Calculated properties

formula & symmetry & method & bulk elastic modulus [GPa] & experimental value \\
\hline
perovskite KTO & - & PBEsol & 203 & bulk modulus 230 GPa \\
AcNiIrGa$_{2}$ & P4/nmm & LDA & 126 & - \\
BiInF$_{6}$ & R-3 & r²SCAN+rVV10 & 25 & - \\
strontium thiogallate & Fddd & r²SCAN+rVV10 & 46 & - \\
LiMgMnIn$_{13}$GaAs$_{16}$ & C2 & r²SCAN+rVV10 & 59 & - \\
Ca$_{4}$Y$_{2}$GeSe$_{5}$ & C2/m & r2SCAN & 55 & - \\
CuMg(OH)4 & C2/c & r²SCAN+U+rVV10 & 36 & - \\
Ag12Mo4O17 & P2/m & r²SCAN+U & 70 & - \\
Sn$_{2}$B$_{2}$O$_{7}$ & C2/m & r2SCAN & 226 & - \\
Ga$_{2}$HfSe$_{4}$ & R3m & r2SCAN & 24 & - \\
Nb4InBi & I4mm & r²SCAN+rVV10 & 104 & - \\
Ac$_{5}$InAs$_{4}$ & Cmcm & r²SCAN+rVV10 & 60 & - \\